{"formula": "α-cristobalite SiO₂(101) with a single-silanol density of 4.9 nm⁻²", "case": "band of the O-H stretch of weakly hydrogen-bonded OH bonded to Si (the higher in wavenumber of 2 such; one mode per cell) at the reacting site before the step Hf-O-H* + ZrCl4 → Hf-O-ZrCl3* + HCl (earlier: HfCl4 binds at O-H and loses Cl as HCl, then H2O replaces the grafted group's Cl with OH, releasing HCl (three times)), in-plane cell area of 1.6 nm²", "xc": "r2SCAN+rVV10", "remark": "such values missed their lab check in r2SCAN+rVV10", "harmonic wavenumber [cm-1]": 3747, "harmonic wavenumber with D in place of H [cm-1]": 2729}
{"formula": "low-density a-InGaZnO₄ (ρ = 4.75 g/cm³)", "case": "O atom (bonded to 1 Ga and 2 Zn; 3.92 Å from the defect) at interstitial H (charge +1; as a hydroxyl; nearest metals Ga at 2.4 Å, Zn at 2.5 Å, Zn at 2.7 Å, Zn at 2.7 Å and Zn at 3.2 Å)", "xc": "r²SCAN", "remark": "such values missed their lab check; a learned potential made the glass", "quadrupole coupling C_Q of ¹⁷O [MHz]": 5.44, "field-gradient asymmetry η": 0.58}
{"formula": "bare Mo(110) slab", "case": "Mo(CO)6 adsorbed on a full inhibitor layer of acetylacetone (enol) (bound by Hacac → C5H7O2* + ½ H2; 3.3 per nm²), A = 1.54 nm² per cell", "xc": "transition-state theory on r2SCAN+rVV10", "remark": "not checked against measurements; with estimated vibrations", "Arrhenius activation energy of molecular desorption (250 °C) [eV]": 0.35, "log10 of the prefactor of molecular desorption in s⁻¹ (250 °C)": 16.4, "log10 of the rate constant of molecular desorption in s⁻¹ (150 °C)": 12.2, "log10 of the rate constant of molecular desorption in s⁻¹ (250 °C)": 13.0}
{"formula": "In-Ga-Zn oxide (amorphous, 2:2:1 metal atomic ratio)", "case": "In atom (with a share of the trapped electrons; neighbours O at 2.15, 2.21, 2.23, 2.24 and 2.30 Å; nearest metal In at 2.90 Å; 4.12 Å from the defect) at interstitial H (charge -1; as a hydroxyl; nearest metals In at 2.6 Å, In at 2.6 Å, In at 2.7 Å, Ga at 2.8 Å and In at 2.8 Å)", "xc": "r2SCAN ΔSCF", "remark": "not checked against measurements; a learned potential made the glass; it may ionize in a larger cell; metals trap two of the electrons, and in HSE06 such forms are almost never as stable as charge +1; without the cell's charged background, about 0.2 eV higher per unit of positive charge", "core-level In 3d binding-energy shift (relative to its element's mean in the defect-free film) [eV]": -0.54}
{"formula": "H/Si(100)-(2×1) at 1 ML coverage (one H on each dimerized Si)", "case": "loss peak (mostly the Si-H stretch of SiH bonded to three Si) in the infrared difference spectrum (after less before, reacting groups only, field normal to the surface, 20 cm-1 line width) of the step Si-H* + HfI4 → Si-HfI3* + HI, in-plane cell area of 1.2 nm²", "xc": "r2SCAN+rVV10", "remark": "not checked against measurements; this method's intensities are noisy on Si and Ge, and weak ones by twofold or more; the product may have lower forms", "infrared intensity lost (per cell, as that of one line of the same height) [km/mol]": 36}
{"formula": "layered hexagonal (held flat) AlN with La on 16.7% of the cation sites, with the dopants filling adjacent basal planes in turn", "case": "stress-free, Al40La8N48 cell", "xc": "r2SCAN+rVV10", "volume per cation site [Å³]": 23.58, "c/a ratio": 1.314}
{"formula": "LuSi (lutetium monosilicide)", "sg": "#63", "xc": "GGA-PBEsol", "remark": "not checked against measurements", "ballistic conductance per area (across the (111) plane) [×10¹⁵ S/m²]": 0.587, "ballistic conductance per area (mean over all planes) [×10¹⁵ S/m²]": 0.484}
{"formula": "amorphous HfO₂ surface with an F coverage of 6.7 nm⁻²", "case": "reaction Hf* + 4 F* + 4 HCOOH(g) → Hf vacancy + Hf(HCOO)4(g) + 4 HF(g) at a top Hf atom (originally bonded to 5 F and 1 O), surface area of 1.19 nm² per cell", "xc": "rev-vdW-DF2//r2SCAN+rVV10", "remark": "r2SCAN+rVV10 missed its lab check on which materials etch; one patch of a glass that a learned potential made; the surface is metastable, as it has a lower form", "overall reaction energy per atom removed [eV]": 4.32}
{"formula": "gas-phase ion-pair formation e⁻ + Ti(OiPr)2 → Ti(OiPr)⁺ + OiPr⁻ + e⁻", "xc": "r2SCAN-D4//ωB97X-D3(BJ)", "remark": "not checked against measurements", "thermochemical threshold energy at 0 K [eV]": 9.12}
{"formula": "the gas-phase dissociative electron attachment e⁻ + NbCl2 → NbCl + Cl⁻", "xc": "PBE0-D3(BJ)//ωB97X-D3(BJ)", "remark": "not checked against measurements", "thermochemical threshold energy at 0 K [eV]": 1.43}
{"formula": "Cu(111)-mediated dissociation CuO(Me-amd)_ad → Cu(Me-amd)_ad + O_ad", "case": "Me-amd: N,N'-dimethylacetamidinate", "xc": "harmonic transition-state theory on RPBE//rev-vdW-DF2", "log10 of the forward rate constant in s⁻¹ (200 °C)": 4.7, "log10 of the forward rate constant in s⁻¹ (300 °C)": 6.1, "log10 of the forward rate constant in s⁻¹ (400 °C)": 7.1, "log10 of the backward rate constant in s⁻¹ (300 °C, per site at unit coverages)": 11.4}
{"formula": "isolated Mo adatom on Ru(0001) whose top layer contains Cr at a fraction of 1/4", "xc": "GGA-PBEsol", "remark": "the added element's arrangement is assumed", "distance to the nearest Ru atom (at the easiest hop's saddle) [Å]": 2.26, "height above the clean surface's outermost atom (at the easiest hop's saddle) [Å]": 1.71, "Bader charge (at the easiest hop's saddle) [e]": 0.32, "magnitude of its Hirshfeld spin moment (at the easiest hop's saddle) [μB]": 0.11}
{"formula": "lone Li adatom on a suspended 1T-PtSe₂ sheet, one layer thick, with a single Pt vacancy", "xc": "RPBE on r2SCAN+rVV10 geometries", "remark": "not checked against measurements; a trap on the path costs more to leave", "barrier to pass through the sheet from where it lands (from above) [eV]": 0.54, "barrier to pass through the sheet from where it lands (from below) [eV]": 0.92}
{"formula": "MoSi₂ (molybdenum disilicide)", "sg": "#139", "case": "vacancy-assisted Ni migration, substituting for Si, as a complex with a vacant Si site", "xc": "r²SCAN", "remark": "not checked against measurements; may not be converged with the cell's size", "solute-vacancy binding energy (positive if they attract) [eV]": -0.47}
{"formula": "individual Au atom on an uncovered MgO(100) substrate", "case": "no reaction with the surface", "xc": "r2SCAN+rVV10", "remark": "this method missed its lab check", "binding energy against the free atom (positive if bound) [eV]": 1.34}
{"formula": "gaseous YCl2(SH)", "xc": "PBE0-D3(BJ)", "dipole moment [D]": 0.54, "HOMO energy [eV]": -7.82, "computed HOMO-LUMO gap [eV]": 5.15, "zero-point energy [kJ/mol]": 27.5, "standard entropy at 298 K [J/(mol K)]": 367, "harmonic wavenumber of the strongest infrared band [cm-1]": 379}
{"formula": "reaction Ir(acac)3(g) + 9/2 CH3CH2OH(g) → Ir(s) + 21/2 CH3CHO(g) + 3/2 C2H4(g)", "case": "acac: acetylacetonate", "xc": "optB88-vdW//rev-vdW-DF2", "remark": "this method missed its lab check, putting depositions too far uphill", "electronic reaction energy [eV]": 5.50, "reaction free energy with each gas at 1 bar (200 °C) [eV]": -1.10, "reaction free energy with each gas at 1 bar (300 °C) [eV]": -2.27, "reaction free energy with each gas at 1 bar (400 °C) [eV]": -3.44}
{"formula": "OH⁻ pathway for Si–N cleavage of the SiO_xN_y model cluster Si(OSiH₃)₂(NH₂)-NHSiH₃ in water", "case": "extra explicit waters: 3, etchant: 1 M, mechanism: associative", "xc": "PBE0-D3(BJ)/SMD//B3LYP-D4", "remark": "this method missed its lab check", "Gibbs energy of the reactant complex relative to the separated reactants (25 °C) [kJ/mol]": 31.1, "Gibbs energy of the first transition state relative to the separated reactants (Si-O forms, 25 °C) [kJ/mol]": 52.2, "Gibbs energy of the first intermediate relative to the separated reactants (adduct, 25 °C) [kJ/mol]": 17.7, "Gibbs energy of the second transition state relative to the separated reactants (H transfer, 25 °C) [kJ/mol]": 42.2, "Gibbs energy of the second intermediate relative to the separated reactants (adduct, 25 °C) [kJ/mol]": 39.4, "Gibbs energy of the third transition state relative to the separated reactants (Si-N breaks, 25 °C) [kJ/mol]": 44.8}
{"formula": "single gas-phase pair of neutral Cr and Ru atoms", "case": "lowest-lying state found, measured from the free-atom dissociation limit", "xc": "scalar-relativistic CCSD(T)", "remark": "not checked against measurements", "interaction energy (0.3 Å apart) [eV]": 7039.7, "interaction energy (0.35 Å apart) [eV]": 4705.5, "interaction energy (0.4 Å apart) [eV]": 3282.7, "interaction energy (0.45 Å apart) [eV]": 2354.7, "interaction energy (0.5 Å apart) [eV]": 1727.7, "interaction energy (0.6 Å apart) [eV]": 973.9}
{"formula": "the gas-phase reaction TiCp(OMe)3 + H2 → TiCpH(OMe)2 + MeOH", "xc": "PBE0-D3(BJ)", "magnitude of the transition state's imaginary frequency [cm-1]": 1052, "H-H distance in the transition state (breaking bond) [Å]": 1.047, "Ti-O distance in the transition state (breaking bond) [Å]": 2.075, "O-H distance in the transition state (forming bond) [Å]": 1.174, "Ti-H distance in the transition state (forming bond) [Å]": 1.934}
{"formula": "3C-SiC", "sg": "F-43m", "case": "Sc on C's site, charge +3, Sc relaxed off the site, like an interstitial beside a vacancy, no free-carrier scattering, 1e20 defects/cm³", "xc": "PBEsol (partly with r2SCAN force constants) + T-matrix and Boltzmann transport", "remark": "the same calculation in r2SCAN missed its lab check on dopants that give free carriers; from a small supercell, whose images affect the defect strongly", "mean phonon-defect scattering rate from the mass change alone (2 THz) [ns⁻¹]": 0.11, "mean phonon-defect scattering rate from the mass change alone (3 THz) [ns⁻¹]": 0.68, "mean phonon-defect scattering rate from the mass change alone (4 THz) [ns⁻¹]": 2.8, "mean phonon-defect scattering rate from the mass change alone (6 THz) [ns⁻¹]": 32, "mean phonon-defect scattering rate from the mass change alone (8 THz) [ns⁻¹]": 77, "mean phonon-defect scattering rate from the mass change alone (12 THz) [ns⁻¹]": 34}
{"formula": "CH₂CHCH₂O on Rh(111) with 5.7 preadsorbed CO per nm²", "case": "in-plane cell area 1.57 nm²", "xc": "rev-vdW-DF2", "shortest bond from adsorbate C to surface Rh [Å]": 2.20, "shortest bond from adsorbate O to surface Rh [Å]": 2.08, "longest C-H bond length within the adsorbate [Å]": 1.10, "longest C-C bond length within the adsorbate [Å]": 1.51, "C-O bond length within the adsorbate [Å]": 1.45}
{"formula": "gas-phase electron-impact dissociative ionization NiClBr + e⁻ → Cl⁺ + NiBr + 2e⁻", "xc": "PBE0-D3(BJ)//ωB97X-D3(BJ)", "remark": "not checked against measurements", "thermochemical threshold energy at 0 K [eV]": 16.78}
{"formula": "homolytic cleavage of the Pd–O bond in gaseous PdO", "xc": "ωB97M-V//ωB97X-D3(BJ)", "remark": "not checked against measurements", "bond dissociation energy at 0 K [eV]": 2.15}